Calculated properties

InGaZnO4 in a low-density amorphous state at 5.53 g/cm³, Zn atom (neighbours O at 1.99, 2.01, 2.01 and 2.05 Å; nearest metal Ga at 2.87 Å; 1.87 Å from the defect) at an O vacancy (charge +1; the missing O was bonded to 1 In, 1 Ga and 1 Zn; nearest metals Ga at 1.7 Å, Zn at 1.9 Å, In at 2.3 Å, Ga at 2.8 Å and Ga at 3.3 Å) by r2SCAN (remark: not checked against measurements; a learned potential made the glass; the isotropic part lacks core polarization; this form is never the stable one in HSE06) → contact hyperfine coupling to the Zn-67 nucleus 43.8 MHz, ⁶⁷Zn hyperfine tensor eigenvalue closest to zero 34.6 MHz, intermediate-magnitude principal value of the ⁶⁷Zn hyperfine tensor 41.0 MHz, largest-magnitude ⁶⁷Zn A-tensor principal component 55.9 MHz
amorphous gallium zinc oxide with an atomic Ga:Zn ratio of 1:5, Zn atom (neighbours O at 1.96, 1.99, 2.00 and 2.02 Å; nearest metal Ga at 2.94 Å; 4.1 Å from the defect) at interstitial H (charge 0; as H on metal; nearest metals Zn at 1.7 Å, Zn at 1.7 Å, Zn at 2.4 Å, Ga at 3.0 Å and Ga at 3.3 Å) by r2SCAN (remark: a learned potential made the glass; the isotropic part lacks core polarization; this form is never the stable one in HSE06) → contact hyperfine coupling to the Zn-67 nucleus -8.1 MHz, ⁶⁷Zn hyperfine tensor eigenvalue closest to zero -6.6 MHz, intermediate-magnitude principal value of the ⁶⁷Zn hyperfine tensor -7.9 MHz, largest-magnitude ⁶⁷Zn A-tensor principal component -10.0 MHz
amorphous indium gallium zinc oxide with an atomic ratio of In:Ga:Zn = 2:1:2, Zn atom (neighbours O at 1.97, 2.00, 2.06 and 2.16 Å; H at 1.66 Å; nearest metal Zn at 2.63 Å; 1.66 Å from the defect) at interstitial H (charge 0; as H on metal; nearest metals Zn at 1.7 Å, Ga at 3.0 Å, Zn at 3.4 Å, In at 3.4 Å and In at 3.5 Å) by HSE06 on r2SCAN geometries (remark: a learned potential made the glass; the structure isn't a minimum in HSE06; the isotropic part lacks core polarization; this form is never the stable one in HSE06) → contact hyperfine coupling to the Zn-67 nucleus 3.7 MHz, ⁶⁷Zn hyperfine tensor eigenvalue closest to zero -9.9 MHz, intermediate-magnitude principal value of the ⁶⁷Zn hyperfine tensor -12.6 MHz, largest-magnitude ⁶⁷Zn A-tensor principal component 33.6 MHz
amorphous indium gallium zinc oxide with an atomic ratio of In:Ga:Zn = 5:1:6, Zn atom (neighbours O at 1.96, 1.97, 2.14, 2.14 and 2.15 Å; nearest metal Zn at 2.85 Å; 4.08 Å from the defect) at interstitial H (charge 0; as H on metal; nearest metals Zn at 1.7 Å, Zn at 1.7 Å, In at 3.0 Å, Ga at 3.3 Å and Zn at 3.7 Å) by HSE06 on r2SCAN geometries (remark: a learned potential made the glass; the structure isn't a minimum in HSE06; the isotropic part lacks core polarization; this form is never the stable one in HSE06) → contact hyperfine coupling to the Zn-67 nucleus -12.4 MHz, ⁶⁷Zn hyperfine tensor eigenvalue closest to zero -11.3 MHz, intermediate-magnitude principal value of the ⁶⁷Zn hyperfine tensor -11.7 MHz, largest-magnitude ⁶⁷Zn A-tensor principal component -14.1 MHz
amorphous gallium zinc oxide with an atomic Ga:Zn ratio of 1:2, Zn atom (neighbours O at 1.94, 1.95, 1.98 and 2.04 Å; nearest metal Zn at 2.76 Å; 2.41 Å from the defect) at interstitial H (charge 0; as H on metal; nearest metals Zn at 1.8 Å, Zn at 2.3 Å, Zn at 2.4 Å, Ga at 2.7 Å and Ga at 2.8 Å) by r2SCAN (remark: a learned potential made the glass; the structure isn't a minimum in HSE06; the isotropic part lacks core polarization; this form is never the stable one in HSE06) → contact hyperfine coupling to the Zn-67 nucleus -10.2 MHz, ⁶⁷Zn hyperfine tensor eigenvalue closest to zero -8.4 MHz, intermediate-magnitude principal value of the ⁶⁷Zn hyperfine tensor -10.9 MHz, largest-magnitude ⁶⁷Zn A-tensor principal component -11.4 MHz
amorphous indium zinc oxide with an atomic In:Zn ratio of 1:2, Zn atom (neighbours O at 1.95, 1.97, 2.02 and 2.03 Å; H at 1.68 Å; nearest metal Zn at 2.84 Å; 1.68 Å from the defect) at interstitial H (charge 0; as H on metal; nearest metals Zn at 1.7 Å, In at 2.4 Å, Zn at 2.8 Å, In at 2.9 Å and Zn at 3.1 Å) by r2SCAN (remark: a learned potential made the glass; the structure isn't a minimum in HSE06; the isotropic part lacks core polarization; this form is never the stable one in HSE06) → contact hyperfine coupling to the Zn-67 nucleus -67.2 MHz, ⁶⁷Zn hyperfine tensor eigenvalue closest to zero -43.5 MHz, intermediate-magnitude principal value of the ⁶⁷Zn hyperfine tensor -69.3 MHz, largest-magnitude ⁶⁷Zn A-tensor principal component -88.7 MHz
amorphous indium zinc oxide with an atomic In:Zn ratio of 1:5, Zn atom (neighbours O at 1.93, 1.93 and 2.02 Å; nearest metal Zn at 2.74 Å; 1.94 Å from the defect) at an O vacancy (charge +1; the missing O was bonded to 4 Zn; nearest metals Zn at 1.9 Å, Zn at 1.9 Å, Zn at 2.0 Å, Zn at 2.1 Å and Zn at 3.5 Å) by HSE06 on r2SCAN geometries (remark: not checked against measurements; a learned potential made the glass; it may ionize in a larger cell; the isotropic part lacks core polarization; this form is never the stable one in HSE06) → contact hyperfine coupling to the Zn-67 nucleus 157 MHz, ⁶⁷Zn hyperfine tensor eigenvalue closest to zero 147 MHz, intermediate-magnitude principal value of the ⁶⁷Zn hyperfine tensor 150 MHz, largest-magnitude ⁶⁷Zn A-tensor principal component 173 MHz
amorphous indium gallium zinc oxide with an atomic ratio of In:Ga:Zn = 1:3:6, Zn atom (neighbours O at 1.97, 1.99, 2.00 and 2.03 Å; nearest metal Zn at 2.82 Å; 2.4 Å from the defect) at an O vacancy (charge +1; the missing O was bonded to 2 Ga and 1 Zn; nearest metals Ga at 1.1 Å, Ga at 2.1 Å, Zn at 2.4 Å, Zn at 3.1 Å and Zn at 3.6 Å) by LAK on r2SCAN geometries (remark: not checked against measurements; a learned potential made the glass; the isotropic part lacks core polarization; this form is never the stable one in HSE06) → contact hyperfine coupling to the Zn-67 nucleus -7.2 MHz, ⁶⁷Zn hyperfine tensor eigenvalue closest to zero -6.9 MHz, intermediate-magnitude principal value of the ⁶⁷Zn hyperfine tensor -7.2 MHz, largest-magnitude ⁶⁷Zn A-tensor principal component -7.4 MHz
amorphous indium gallium zinc oxide with an atomic ratio of In:Ga:Zn = 2:1:3, Zn atom (neighbours O at 1.90, 1.94 and 2.09 Å; H at 1.70 Å; nearest metal In at 3.04 Å; 1.7 Å from the defect) at an O vacancy holding one H (charge 0; as H on metal; the missing O was bonded to 2 In and 1 Zn; nearest metals Zn at 1.8 Å, In at 2.1 Å, In at 2.3 Å, In at 3.4 Å and Zn at 3.4 Å) by LAK on r2SCAN geometries (remark: not checked against measurements; a learned potential made the glass; it may ionize in a larger cell; the isotropic part lacks core polarization; this form is never the stable one in HSE06) → contact hyperfine coupling to the Zn-67 nucleus 41.9 MHz, ⁶⁷Zn hyperfine tensor eigenvalue closest to zero 38.9 MHz, intermediate-magnitude principal value of the ⁶⁷Zn hyperfine tensor 39.9 MHz, largest-magnitude ⁶⁷Zn A-tensor principal component 46.8 MHz
amorphous Ga-Zn oxide (Ga:Zn = 1:1), Zn atom (neighbours O at 1.98, 2.01 and 2.09 Å; nearest metal Zn at 2.73 Å; 1.57 Å from the defect) with the most spin in its sphere at an O vacancy (charge +1; the missing O was bonded to 1 Ga and 2 Zn; nearest metals Zn at 1.6 Å, Zn at 2.0 Å, Ga at 2.8 Å, Ga at 3.2 Å and Ga at 3.4 Å) by LAK on r2SCAN geometries (remark: not checked against measurements; a learned potential made the glass; the isotropic part lacks core polarization; this form is never the stable one in HSE06) → contact hyperfine coupling to the Zn-67 nucleus 630 MHz, ⁶⁷Zn hyperfine tensor eigenvalue closest to zero 618 MHz, intermediate-magnitude principal value of the ⁶⁷Zn hyperfine tensor 618 MHz, largest-magnitude ⁶⁷Zn A-tensor principal component 654 MHz
amorphous indium gallium zinc oxide with an atomic ratio of In:Ga:Zn = 3:1:1, Zn atom (neighbours O at 1.88, 1.90, 2.06 and 2.09 Å; H at 2.04 Å; nearest metal Zn at 2.76 Å; 2.04 Å from the defect) at interstitial H (charge 0; as H on metal; nearest metals Zn at 1.7 Å, Zn at 2.0 Å, In at 2.9 Å, In at 3.0 Å and In at 3.2 Å) by LAK on r2SCAN geometries (remark: a learned potential made the glass; the structure isn't a minimum in HSE06; the isotropic part lacks core polarization; this form is never the stable one in HSE06) → contact hyperfine coupling to the Zn-67 nucleus -22.8 MHz, ⁶⁷Zn hyperfine tensor eigenvalue closest to zero -19.1 MHz, intermediate-magnitude principal value of the ⁶⁷Zn hyperfine tensor -22.1 MHz, largest-magnitude ⁶⁷Zn A-tensor principal component -27.1 MHz
amorphous indium gallium zinc oxide with an atomic ratio of In:Ga:Zn = 1:2:1, Zn atom (neighbours O at 1.95, 1.95, 1.96 and 1.97 Å; H at 1.94 Å; nearest metal Ga at 3.07 Å; 1.94 Å from the defect) at interstitial H (charge 0; as H on metal; nearest metals Zn at 1.9 Å, Ga at 2.7 Å, Ga at 3.0 Å, Ga at 3.2 Å and Zn at 3.4 Å) by r2SCAN (remark: a learned potential made the glass; the structure isn't a minimum in HSE06; the isotropic part lacks core polarization; this form is never the stable one in HSE06) → contact hyperfine coupling to the Zn-67 nucleus -40.6 MHz, ⁶⁷Zn hyperfine tensor eigenvalue closest to zero -30.4 MHz, intermediate-magnitude principal value of the ⁶⁷Zn hyperfine tensor -42.2 MHz, largest-magnitude ⁶⁷Zn A-tensor principal component -49.4 MHz